Computed values

Crystal	Symmetry	Case	Theory	Remark	Result
amorphous oxide of In and Zn in the atomic ratio 1:2	-	Zn atom (bonded to 4 O and 1 H; to 5 O without the defect; 1.94 Å from the defect) at an O vacancy holding one H (charge +1; as H on metal; the missing O was bonded to 1 In and 2 Zn; nearest metals Zn at 1.9 Å, In at 2.0 Å, Zn at 2.0 Å, In at 3.2 Å and Zn at 3.3 Å)	DFT (r2SCAN)	not checked against measurements; a learned potential made the glass; without the cell's charged background, about 0.2 eV higher per unit of positive charge; with the core hole its sign may differ	initial-state zinc 1s core-electron binding energy minus its mean value in the film without defects 0.55 eV; initial-state Zn 1s core-level shift (CLS) from the same atom's binding energy in the pristine structure 0.89 eV
Au	Fm-3m	in shear on (111) along [-1-12], other stresses relaxed	DFT (r2SCAN)	past the first instability in r2SCAN	true shear stress τ at γ = 10.5% 1.55 GPa; true shear stress τ at γ = 12.2% 1.64 GPa; true shear stress τ at γ = 14% 1.69 GPa; true shear stress τ at γ = 15.7% 1.70 GPa; true shear stress τ at γ = 17.5% 1.68 GPa; true shear stress τ at γ = 21% 1.52 GPa
freestanding (-111)-oriented monoclinic HfO₂ (P21/c) thin film with a thickness of 6 cation layers	-	bare, doped with 1 Si for Hf per 44 Å² cell, dopants in the second cation layer	LDA on r2SCAN+rVV10 geometries	the same calculation in r2SCAN+rVV10 missed its lab check	segregation energy relative to the film center (negative = favorable) -0.079 eV per Si
elementary step *Al(CH₃) + *H → *Al + *CH₄ on the Al-terminated (110) surface of Al₃Ti	-	-	harmonic transition-state theory on r2SCAN+rVV10//rev-vdW-DF2	the same calculation in rev-vdW-DF2 missed its lab check on barriers; a lower path, on which other bonds change too, may exist	200 °C forward rate constant per site at unit coverages, log10(k/s⁻¹) -7.4; 300 °C forward rate constant per site at unit coverages, log10(k/s⁻¹) -3.9; 400 °C forward rate constant per site at unit coverages, log10(k/s⁻¹) -1.4; log10 of the backward rate constant in site⁻¹ s⁻¹ at 300 °C and unit coverages -3.7
amorphous Ga-Zn oxide (Ga:Zn = 2:1)	-	O atom (bonded to 2 Ga and 1 Zn; 3.07 Å from the defect) at interstitial H (charge -1; as H on metal; nearest metals Ga at 1.6 Å, Ga at 1.9 Å, Ga at 2.6 Å, Zn at 2.7 Å and Zn at 3.2 Å)	DFT (r2SCAN)	not checked against measurements; a learned potential made the glass; usually not the lowest form at this charge; without the cell's charged background, about 0.2 eV higher per unit of positive charge; with the core hole its sign may differ	initial-state oxygen 1s core-electron binding energy minus its mean value in the film without defects 0.08 eV; initial-state O 1s core-level shift (CLS) from the same atom's binding energy in the pristine structure 0.11 eV
originally adsorbate-free Si(100) with buckled dimer rows in p(2×2) order, with 8.5 F nm⁻² added by adsorption	-	1.18 nm^2 surface supercell	r2SCAN+rVV10	a rebuilt layer, which a real surface needn't reach; from a provisional projection	mean ICOHP per F–Si bond, added F with 1 Si neighbours -8.29 eV; mean F-Si bond order (ICOBI) for added F bonded to 1 Si 0.67
the reaction TaCp(CO)2* → Ta(CO)2* + (Cp)* on Al-terminated Al3Ta(110)	-	-	r2SCAN+rVV10//rev-vdW-DF2	this method puts whole depositions too far uphill	ΔE of reaction with adsorbates at infinite separation 1.52 eV
gaseous Mo(vinyl)F5	-	name: pentafluoro(vinyl)molybdenum	ωB97M-V//ωB97X-D3(BJ)	-	contribution of molybdenum 4d atomic orbitals to the molecular orbital holding the excess electron in the relaxed anion 64 %; contribution of fluorine 2p atomic orbitals to the molecular orbital holding the excess electron in the relaxed anion 22 %; contribution of carbon 2p atomic orbitals to the molecular orbital holding the excess electron in the relaxed anion 10 %; added-electron orbital character not attributable to occupied free-atom shells (geometry-optimized anion) 5 %; RMS orbital radius of the additional electron in the relaxed negative ion 1.5 Å
β-Ga₂O₃(010) slab with a fluorinated surface holding 11.6 F per nm²	-	reaction Ga(CO)* + 3 F* → Ga vacancy + GaF3(CO)(g) at a top Ga atom (originally bonded to 3 F and 2 O), 1.37 nm^2 surface supercell	HSE06-D3(BJ)//r2SCAN+rVV10	not checked against measurements; the surface is metastable, as it has a lower form	energy to desorb the etch product 4.55 eV
BF₃/β-Si₃N₄(0001) with 6.0 F nm⁻² and 6.0 NH nm⁻²	-	coverage 0.67 × 10¹⁴ cm⁻², molecular state	ωB97M-V//r2SCAN+rVV10	not checked against measurements	energy of adsorption, negative when adsorption is favorable -0.35 eV
gaseous WCl6	-	name: tungsten hexachloride	binary-encounter-Bethe (BEB) theory on Hartree-Fock orbitals with an ωB97M-V threshold	not checked against measurements; Hartree-Fock's electronic state may differ from DFT's	electron-impact total ionization cross section (TICS) at 12 eV 0.243 Å²; electron-impact total ionization cross section (TICS) at 15 eV 2.15 Å²; electron-impact total ionization cross section (TICS) at 20 eV 7.29 Å²; electron-impact total ionization cross section (TICS) at 30 eV 14.5 Å²; electron-impact total ionization cross section (TICS) at 50 eV 20.4 Å²; electron-impact total ionization cross section (TICS) at 70 eV 21.5 Å²
isolated neutral S–Re atom pair	-	pair energy minus the sum of the isolated-atom energies, lowest state found	scalar-relativistic PBE0	not checked against measurements	potential energy of interaction with the atoms 0.6 Å apart 908.6 eV; potential energy of interaction with the atoms 0.7 Å apart 536.5 eV; potential energy of interaction with the atoms 0.8 Å apart 327.7 eV; potential energy of interaction with the atoms 0.9 Å apart 201.5 eV
adlayer of NiCp on Ni/Si-terminated NiSi(111)	-	cell cross-section 1.16 nm^2	RPBE//rev-vdW-DF2	not checked against measurements; a forced packing, past saturation	average formation energy per adsorbate with respect to solid Ni, CH₄ gas and H₂ gas, 5.2 adsorbates/nm² 7.11 eV
(CH₃)₃CNH₂/Mo₃Si(110) (Si-terminated)	-	-	rev-vdW-DF2	this method missed its lab check on binding energies	harmonic free energy of adsorption at 10 Pa and 200 °C 0.13 eV; harmonic free energy of adsorption at 10 Pa and 300 °C 0.40 eV; harmonic free energy of adsorption at 10 Pa and 400 °C 0.67 eV
reaction [Pb(NH₃)₅]²⁺ + NH₃ ⇌ [Pb(NH₃)₆]²⁺ in aqueous solution	-	-	r2SCAN-D4/SMD//B3LYP-D4 with 12 explicit outer waters	the same calculation in ωB97M-V/SMD missed its lab check; the method's mean absolute error on like measurements is 1.9 log units; a species often fell apart among outer waters	base-10 logarithm of the binding constant K at 25 °C -5.1
gaseous FCO	-	name: fluoroformyl radical	ωB97X-D3(BJ)	-	zero-point vibrational energy 0.227 eV
2-dimethylaminoethanol adsorbed on bare Cu(111)	-	coverage 1.14 × 10¹⁴ cm⁻², molecular state	vdW-DF2	the same calculation in r2SCAN+rVV10 missed its lab check	energy of adsorption, negative when adsorption is favorable -0.55 eV
bare a-InGaZnO₄	-	surface In atom (bonded to 4 O, and to Cl of the adsorbate; 1.1 Å below the adsorbate-free surface's top heavy atom) beside intact adsorbed AlCl3, at a coverage of 0.86/nm²	PBEsol ΔSCF on r2SCAN+rVV10 geometries	its lab check passed, but had no case like this; one small patch, and a learned potential made the glass	ΔEB(In 3d5/2) relative to the substrate line 0.18 eV
gas-phase dissociation BMe2(NSi2H6)⁺ → BMe(NSi2H6) + CH3⁺	-	-	ωB97M-V//ωB97X-D3(BJ)	not checked against measurements	ΔE of dissociation at 0 K 5.22 eV
o-HfO₂	Pca2₁, orthorhombic	Hf vacancy defect (Vac_{Hf}), charge -3, spin 1/2, about C1 symmetry, nucleus: O with 2 Hf at 2.11 to 2.12 Å and 1 O at 2.20 Å, with the most spin	PBEsol on HSE06 geometries	this charge is never the stable one; the electron may be partly the host's own	¹⁷O Fermi contact term -26.3 MHz; anisotropic ¹⁷O hyperfine coupling constant b (A∥ = a + 2b) -101 MHz; ¹⁷O quadrupole coupling constant -10.4 MHz; local spin population from Voronoi analysis 0.670 electrons
low-cristobalite SiO₂(101) with 4.9 single silanol groups per square nanometre	-	reaction O-MoCl4* + HCOOH → O-MoCl3(O2CH)* + HCl (co-reactant's ligand exchange; following O-H* + MoCl5 → O-MoCl4* + HCl; the grafted Mo is bonded to one O of the surface), periodic surface cell, 1.63 nm²	HSE06-D3(BJ)//r2SCAN+rVV10 with a ωB97M-V cluster correction	r2SCAN+rVV10 missed its lab check on barriers; a lower path may exist	activation energy from the adsorbed state 0.90 eV; apparent activation energy (TS relative to the separated reactants) 0.03 eV; Ea,rev (from adsorbed products) 0.15 eV
MoCp2Cl adsorbed on Mo(110)	-	-	rev-vdW-DF2	some starts fell apart, so it may be short-lived	shortest Mo-Mo bond length at the adsorbate/surface interface 2.43 Å; shortest C–Mo bond length between adsorbate and surface 2.19 Å; shortest Cl–Mo bond length between adsorbate and surface 2.55 Å; longest Mo–C bond in the adsorbed species 2.54 Å; longest intra-adsorbate C-C bond length 1.51 Å; d_Mo–Cl of the adsorbed species 2.93 Å
step H₂* + Cl* → HCl* + H* on Rh(111) with a preadsorbed Cl coverage of 7.0 nm⁻²	-	cell cross-section 1.01 nm^2	rev-vdW-DF2	this method missed its lab check on clean surfaces' barriers	activation barrier from reactants adsorbed at infinite separation 0.80 eV; reverse barrier height, Eb,rev, from products at infinite separation on the surface 0.95 eV
3C-SiC	F-43m	O on C's site, charge +2, no free-carrier scattering, 1e20 defects/cm³	r2SCAN + T-matrix and Boltzmann transport	this method missed its lab check on dopants that give free carriers; may not be converged in the phonon mesh	κL (300 K, defect mass perturbation only) 499 W/(m K)